Relaxed structures from a DFT study of these cases:
- the etch step (*Ge)2(*SiCl)GeCl + Cl(g) → Ge-Cl-Si, with the radical bridging the two atoms whose bond has parted (Cl• breaking the Ge-Si dimer bond, from the Ge side) on Si0.5Ge0.5(100)-(2×1), with one Cl on each dimer atom
- the etch step Cl(g) → Cl (on the site's own Ge), with none of the surface's bonds parted, though Ge-Ge is stretched to 3.0 Å (the first reaction of Cl• near the Ge-Si dimer bond of (*Ge)2(*SiCl)GeCl) on Si0.5Ge0.5(100)-(2×1), with one Cl on each dimer atom

They can include metastable forms and reference structures, such as a clean host or a free molecule. Learned potentials proposed many of the starting structures, and made any amorphous part.

A slab (Cl9Ge28H16Si28), relaxed in r2SCAN+rVV10 with the first 32 atoms held:
81
Lattice="11.0667 0 0 0 11.0667 0 0 0 27.5" pbc="T T F"
H 3.596 0.844 6.008
H 9.13 0.837 6.005
H 4.705 1.918 6.013
H 10.255 1.961 6.027
H 0.814 3.578 6.035
H 6.37 3.603 6.013
H 1.926 4.693 6.019
H 7.489 4.716 6.039
H 9.122 6.337 6.039
H 3.593 6.367 6
H 4.722 7.495 6.027
H 10.248 7.492 6.04
H 0.82 9.111 6.042
H 6.348 9.117 6.04
H 1.931 10.231 6.012
H 7.464 10.232 6.009
Ge 2.767 0 6.954
Ge 8.3 0 6.954
Si 0 2.767 6.954
Ge 5.533 2.767 6.954
Ge 2.767 5.533 6.954
Si 8.3 5.533 6.954
Si 0 8.3 6.954
Si 5.533 8.3 6.954
Si 1.383 1.383 8.337
Ge 6.917 1.383 8.337
Si 4.15 4.15 8.337
Ge 9.683 4.15 8.337
Si 1.383 6.917 8.337
Si 6.917 6.917 8.337
Ge 4.15 9.683 8.337
Ge 9.683 9.683 8.337
Si 2.734 2.799 9.671
Si 0.052 5.51 9.699
Ge 5.541 5.523 9.718
Ge 2.755 8.273 9.738
Si 8.253 8.31 9.682
Si 5.542 11.058 9.715
Ge 11.06 0.048 9.751
Ge 8.329 2.745 9.788
Ge 4.126 1.393 11.012
Ge 9.657 6.895 10.972
Si 1.392 9.703 11.038
Si 1.375 4.121 11.118
Si 6.933 4.159 11.077
Si 9.722 1.41 11.222
Ge 4.169 6.909 11.207
Ge 6.906 9.687 11.16
Ge 11.045 8.323 12.342
Ge 5.551 2.778 12.425
Si 8.292 5.529 12.379
Si 2.748 11.053 12.36
Ge 8.343 0.017 12.642
Si 0.034 2.777 12.582
Ge 2.746 5.463 12.603
Si 5.541 8.31 12.613
Si 1.44 1.298 13.826
Si 6.999 6.874 13.82
Si 4.079 9.749 13.801
Ge 9.613 4.196 13.874
Ge 1.274 6.939 13.869
Si 9.78 9.628 13.889
Ge 6.839 1.425 14
Ge 4.226 4.087 14.004
Si 10.535 6.017 15.141
Ge 8.835 7.78 15.092
Ge 2.224 8.86 15.075
Si 0.486 10.599 15.073
Si 4.99 0.365 15.154
Ge 3.26 2.144 15.175
Si 5.991 5.251 15.171
Ge 7.396 3.252 15.618
Cl 9.138 2.944 16.892
Cl 5.322 6.138 16.886
Cl 5.503 10.518 16.911
Cl 11.061 11.015 17.013
Cl 2.452 2.646 17.114
Cl 0.081 5.694 17.06
Cl 8.337 8.271 17.136
Cl 2.632 8.423 17.148
Cl 5.901 2.732 17.213

A slab (Cl9Ge28H16Si28, net moment 1 μB), relaxed in r2SCAN+rVV10 with the first 32 atoms held:
81
Lattice="11.0667 0 0 0 11.0667 0 0 0 27.5" pbc="T T F"
H 3.596 0.844 6.008
H 9.13 0.837 6.005
H 4.705 1.918 6.013
H 10.255 1.961 6.027
H 0.814 3.578 6.035
H 6.37 3.603 6.013
H 1.926 4.693 6.019
H 7.489 4.716 6.039
H 9.122 6.337 6.039
H 3.593 6.367 6
H 4.722 7.495 6.027
H 10.248 7.492 6.04
H 0.82 9.111 6.042
H 6.348 9.117 6.04
H 1.931 10.231 6.012
H 7.464 10.232 6.009
Ge 2.767 0 6.954
Ge 8.3 0 6.954
Si 0 2.767 6.954
Ge 5.533 2.767 6.954
Ge 2.767 5.533 6.954
Si 8.3 5.533 6.954
Si 0 8.3 6.954
Si 5.533 8.3 6.954
Si 1.383 1.383 8.337
Ge 6.917 1.383 8.337
Si 4.15 4.15 8.337
Ge 9.683 4.15 8.337
Si 1.383 6.917 8.337
Si 6.917 6.917 8.337
Ge 4.15 9.683 8.337
Ge 9.683 9.683 8.337
Si 2.724 2.805 9.667
Si 0.046 5.514 9.698
Ge 5.536 5.534 9.718
Ge 2.752 8.281 9.735
Si 8.259 8.301 9.681
Si 5.547 11.048 9.71
Ge 0.001 0.044 9.758
Ge 8.332 2.743 9.78
Ge 4.113 1.382 10.984
Ge 9.66 6.899 10.988
Si 1.365 4.124 11.12
Si 6.941 4.166 11.06
Si 1.399 9.701 11.06
Si 9.714 1.4 11.218
Ge 4.163 6.924 11.209
Ge 6.906 9.664 11.157
Ge 5.535 2.778 12.36
Si 8.281 5.542 12.377
Ge 11.052 8.323 12.367
Si 2.769 11.057 12.374
Si 0.034 2.765 12.568
Ge 2.727 5.493 12.587
Si 5.54 8.307 12.63
Ge 8.339 11.057 12.617
Si 1.433 1.292 13.826
Si 6.971 6.848 13.85
Si 4.1 9.765 13.844
Ge 6.837 1.425 13.92
Ge 4.224 4.104 13.926
Ge 9.654 4.23 13.864
Ge 1.293 6.962 13.915
Si 9.777 9.629 13.903
Si 5.003 0.456 15.112
Ge 3.26 2.201 15.11
Ge 7.76 3.33 15.136
Si 6.037 5.099 15.127
Ge 8.814 7.78 15.093
Ge 2.251 8.871 15.093
Si 0.487 10.605 15.091
Si 10.55 6.036 15.152
Cl 0.011 0.065 17.008
Cl 5.553 5.623 17.041
Cl 5.565 11.017 17.027
Cl 2.712 2.735 17.122
Cl 11.011 5.541 17.079
Cl 8.255 8.316 17.111
Cl 2.79 8.37 17.118
Cl 8.275 2.837 17.173
Cl 3.845 0.053 19.311

A slab (Cl9Ge28H16Si28, net moment 1 μB), relaxed in r2SCAN+rVV10 with the first 32 atoms held:
81
Lattice="11.0667 0 0 0 11.0667 0 0 0 27.5" pbc="T T F"
H 3.596 0.844 6.008
H 9.13 0.837 6.005
H 4.705 1.918 6.013
H 10.255 1.961 6.027
H 0.814 3.578 6.035
H 6.37 3.603 6.013
H 1.926 4.693 6.019
H 7.489 4.716 6.039
H 9.122 6.337 6.039
H 3.593 6.367 6
H 4.722 7.495 6.027
H 10.248 7.492 6.04
H 0.82 9.111 6.042
H 6.348 9.117 6.04
H 1.931 10.231 6.012
H 7.464 10.232 6.009
Ge 2.767 0 6.954
Ge 8.3 0 6.954
Si 0 2.767 6.954
Ge 5.533 2.767 6.954
Ge 2.767 5.533 6.954
Si 8.3 5.533 6.954
Si 0 8.3 6.954
Si 5.533 8.3 6.954
Si 1.383 1.383 8.337
Ge 6.917 1.383 8.337
Si 4.15 4.15 8.337
Ge 9.683 4.15 8.337
Si 1.383 6.917 8.337
Si 6.917 6.917 8.337
Ge 4.15 9.683 8.337
Ge 9.683 9.683 8.337
Si 2.729 2.797 9.662
Si 0.039 5.513 9.697
Ge 5.532 5.537 9.715
Ge 2.75 8.283 9.742
Si 8.267 8.297 9.675
Si 5.546 11.057 9.707
Ge 0.005 0.041 9.764
Ge 8.337 2.737 9.783
Ge 4.114 1.385 10.999
Si 6.937 4.165 11.049
Ge 9.659 6.9 10.999
Si 1.352 4.103 11.097
Si 1.4 9.701 11.079
Ge 6.928 9.681 11.128
Si 9.718 1.396 11.23
Ge 4.164 6.924 11.213
Ge 5.536 2.8 12.367
Si 8.255 5.545 12.373
Ge 11.045 8.325 12.392
Si 2.769 11.063 12.399
Ge 2.704 5.465 12.548
Si 0.048 2.748 12.581
Si 5.566 8.338 12.587
Ge 8.357 11.042 12.63
Ge 9.67 4.271 13.826
Si 6.971 6.89 13.818
Si 4.138 9.761 13.827
Si 1.43 1.269 13.886
Ge 6.786 1.388 13.889
Ge 4.185 4.093 13.912
Ge 1.298 6.923 13.897
Si 9.8 9.633 13.964
Ge 2.324 8.796 15.04
Si 5.003 0.436 15.146
Ge 3.27 2.184 15.136
Si 5.814 5.327 15.092
Ge 8.811 7.775 15.11
Si 0.584 10.508 15.144
Ge 8.202 2.877 15.187
Si 10.553 6.038 15.163
Cl 9.591 1.522 16.153
Cl 5.068 6.133 16.807
Cl 7.404 3.742 17.03
Cl 11.005 5.469 17.073
Cl 8.239 8.258 17.138
Cl 2.796 8.353 17.102
Cl 5.553 11.004 17.051
Cl 2.749 2.714 17.164
Cl 0.481 10.655 17.193
